DFT results

Crystal	System	Theory	Remark	ω_soft (E ∥ a) [cm-1]	Soft-mode frequency along the b axis [cm-1]	Soft-mode frequency along the c axis [cm-1]	Fractional soft-mode contribution to ε_ion along a	Soft-mode fraction of the ionic dielectric tensor component ε_ion,bb	Relative contribution of the soft mode to the lattice dielectric constant along c
perovskite compound LaAlO3	(110) layer biaxially strained by +2%, C2/c space group, pseudocubic a axis no longer than b	DFT-PBEsol	the same calculation in r2SCAN+rVV10 missed its lab check; r2SCAN+rVV10 missed a lab check of how strain shifts anatase's soft mode	150	150	150	0.18	0.17	0.58
SrTiO3 (perovskite, 8 f.u. cell, 1 Y in place of Sr, 1 Al in place of Ti)	SQS, no configurational averaging, zero stress, space group: P1, pseudocubic axes: a ≤ b ≤ c	DFT (LDA)	the same calculation in r2SCAN+rVV10 missed its lab check; the cell is polar, so this may be a frozen ferroelectric's response; omits the quantum motion that keeps real SrTiO3 non-polar	86	82	86	0.18	0.17	0.12
rutile TiO2 with 1 Ge for Ti in 16 formula units	stress-free, space group Fmmm, the ideal rutile cell's axes a ≤ b	DFT-PBEsol	the same calculation in r2SCAN+rVV10 missed its lab check; undoped rutile TiO2 comes out much too soft	60	60	49	0.10	0.10	0.70
anatase-phase TiO2 with 2 Bi substituted for Ti and 1 O atom removed in a cell of 16 formula units	lowest-energy configuration found, relaxed to zero stress, space group P-1, parent anatase axes with a ≤ b	DFT (LDA)	the same calculation in r2SCAN+rVV10 missed its lab check; the anatase cell is partly reconstructed	251	198	22	0.19	0.18	0.16
(111)-oriented SrTiO3/CaZrO3 perovskite superlattice	1 and 1 cation planes in turn, stress-free, space group Pc, pseudocubic axes a ≤ b ≤ c	r2SCAN+rVV10	this method missed its lab check; the cell is polar, so this may be a frozen ferroelectric's response; omits the quantum motion that keeps real SrTiO3 non-polar	131	188	188	0.19	0.26	0.26
perovskite compound LaScO3	Pnma phase, (110) film biaxially strained by -2%, pseudocubic setting with a ≤ b	r2SCAN+rVV10	this method missed its lab check; r2SCAN+rVV10 missed a lab check of how strain shifts anatase's soft mode	176	176	158	0.28	0.28	0.56
rutile TiO2 with 1 Zr for Ti in 16 formula units	stress-free, space group Fmm2, the ideal rutile cell's axes a ≤ b	DFT-PBEsol	the same calculation in r2SCAN+rVV10 missed its lab check; functionals disagree on whether it's polar; the cell is polar, so this may be a frozen ferroelectric's response; undoped rutile TiO2 comes out much too soft	33	33	70	0.35	0.35	0.30
8-formula-unit CaTiO3 perovskite supercell with 4 Zr substituted for Ti	SQS, no configurational averaging, zero stress, space group: P1, pseudocubic axes: a ≤ b ≤ c	DFT-PBEsol	the same calculation in r2SCAN+rVV10 missed its lab check; the cell is polar, so this may be a frozen ferroelectric's response	64	197	102	0.52	0.10	0.09
perovskite compound SrHfO3	(001) layer biaxially strained by -3%, I4/mcm space group, pseudocubic a axis no longer than b	DFT-PBEsol	the same calculation in r2SCAN+rVV10 missed its lab check; its symmetry isn't settled; r2SCAN+rVV10 missed a lab check of how strain shifts anatase's soft mode	125	125	201	0.33	0.33	0.93
rutile TiO2	(100) film strained 25% of the way to the lattice of RhO2, space group Pnnm, the ideal rutile cell's axes	DFT (LDA)	the same calculation in r2SCAN+rVV10 missed its lab check; functionals disagree on whether it's polar; r2SCAN+rVV10 missed a lab check of how strain shifts anatase's soft mode; undoped rutile TiO2 comes out much too soft	117	121	91	0.98	0.98	1
Sr2TiO4 member of the Ruddlesden-Popper homologous series	(001) film at +3% biaxial strain, space group Aea2, the ideal Ruddlesden-Popper cell's axes a ≤ b	DFT (LDA)	the same calculation in r2SCAN+rVV10 missed its lab check; functionals give different space groups; the cell is polar, so this may be a frozen ferroelectric's response; r2SCAN+rVV10 missed a lab check of how strain shifts anatase's soft mode	102	102	223	0.46	0.46	0.31
Ge-doped rutile TiO2 (1 Ge replacing Ti in 8 formula units)	(110) epi film, biaxial strain -2%, SG C2/m, ideal rutile axes a ≤ b	r2SCAN+rVV10	this method missed its lab check; for one orientation of the dopants; r2SCAN+rVV10 missed a lab check of how strain shifts anatase's soft mode; undoped rutile TiO2 comes out much too soft	76	76	237	0.19	0.19	0.26
anatase TiO2 with 1 Er for Ti and 1 F for O in 8 formula units	lowest arrangement found, stress-free, space group Cmm2, the ideal anatase cell's axes a ≤ b	r2SCAN+rVV10	this method missed its lab check; functionals disagree on whether it's polar; the cell is polar, so this may be a frozen ferroelectric's response	134	46	261	0.13	0.42	0.11
(001)-oriented rock-salt MgO/BeO superlattice	alternating slabs 1 and 1 cation planes thick, cell and ions relaxed without stress, sp. gr. P21, pseudocubic axes ordered a ≤ b	r2SCAN+rVV10	this method missed its lab check; the rock-salt cell is probably only metastable	236	329	414	0.13	0.14	0.53
16-formula-unit anatase TiO2 cell containing 1 substitutional La_Ti and 1 interstitial H_i	stress-free Pm cell, most stable ordering found, in the frame of the ideal anatase cell with a ≤ b	DFT-PBEsol	the same calculation in r2SCAN+rVV10 missed its lab check	252	237	274	0.15	0.38	0.11
rutile-type TiO2 with 2 substitutional B on the Ti sublattice and 1 vacancy on the O sublattice per 16-formula-unit cell	lowest in energy of the arrangements tried, relaxed to σij = 0, P1 space group, indexed on the ideal rutile cell with a ≤ b	DFT (LDA)	the same calculation in r2SCAN+rVV10 missed its lab check; the cell is polar, so this may be a frozen ferroelectric's response; undoped rutile TiO2 comes out much too soft	179	86	139	0.15	0.14	0.19
perovskite compound KTaO3	(001) layer biaxially strained by -2%, P4mm space group, pseudocubic a axis no longer than b	DFT-PBEsol	the same calculation in r2SCAN+rVV10 missed its lab check; the cell is polar, so this may be a frozen ferroelectric's response; r2SCAN+rVV10 missed a lab check of how strain shifts anatase's soft mode; the soft mode is very sensitive to the pseudopotentials	162	162	227	0.51	0.51	0.88
rutile TiO2	(111) epi film, biaxial strain +1%, SG C2/c, ideal rutile axes a ≤ b	r2SCAN+rVV10	this method missed its lab check; its symmetry isn't settled; r2SCAN+rVV10 missed a lab check of how strain shifts anatase's soft mode; undoped rutile TiO2 comes out much too soft	82	82	82	0.35	0.35	0.76
rutile TiO2	(100) film clamped to the lattice of RuO2, space group Pnn2, the ideal rutile cell's axes	DFT (LDA)	the same calculation in r2SCAN+rVV10 missed its lab check; the cell is polar, so this may be a frozen ferroelectric's response; r2SCAN+rVV10 missed a lab check of how strain shifts anatase's soft mode; undoped rutile TiO2 comes out much too soft	161	170	206	0.92	0.91	0.98
perovskite compound SrTiO3	(001) film clamped to the lattice of SrRuO3, space group Cc, pseudocubic axes a ≤ b	r2SCAN+rVV10	this method missed its lab check; functionals disagree on how polar it is; the cell is polar, so this may be a frozen ferroelectric's response; its symmetry isn't settled; r2SCAN+rVV10 missed a lab check of how strain shifts anatase's soft mode; omits the quantum motion that keeps real SrTiO3 non-polar	12	12	33	0.72	0.71	0.30
8-formula-unit BaTiO3 perovskite supercell with 3 Ca substituted for Ba	single SQS, fully relaxed, space group Pmm2, pseudocubic a ≤ b ≤ c	r2SCAN+rVV10	this method missed its lab check; the perovskite cell's tilts and polarity may come from its cation order; the cell is polar, so this may be a frozen ferroelectric's response	99	94	172	0.19	0.55	0.40
rutile TiO2 with 2 Ca for Ti and 2 O vacancies in 8 formula units	lowest arrangement found, stress-free, space group Amm2, the ideal rutile cell's axes a ≤ b	DFT (LDA)	the same calculation in r2SCAN+rVV10 missed its lab check; the rutile cell is probably only metastable; the rutile cell is partly reconstructed; its symmetry isn't settled; undoped rutile TiO2 comes out much too soft	257	257	147	0.21	0.21	0.28
(001)-oriented SrTiO3/BaTiO3 perovskite superlattice	3 and 1 cation planes in turn, stress-free, space group Cm, pseudocubic axes a ≤ b	r2SCAN+rVV10	this method missed its lab check; the cell is polar, so this may be a frozen ferroelectric's response; its symmetry isn't settled; omits the quantum motion that keeps real SrTiO3 non-polar	93	93	102	0.51	0.51	0.42
rutile-type TiO2 with 2 substitutional Al on the Ti sublattice and 1 vacancy on the O sublattice per 16-formula-unit cell	lowest-energy configuration found, (100) film under +2% biaxial strain, space group P1, ideal rutile axes	DFT (LDA)	the same calculation in r2SCAN+rVV10 missed its lab check; the rutile cell can't hold a distortion that may lower it; the cell is polar, so this may be a frozen ferroelectric's response; r2SCAN+rVV10 missed a lab check of how strain shifts anatase's soft mode; undoped rutile TiO2 comes out much too soft	86	86	92	0.19	0.33	0.31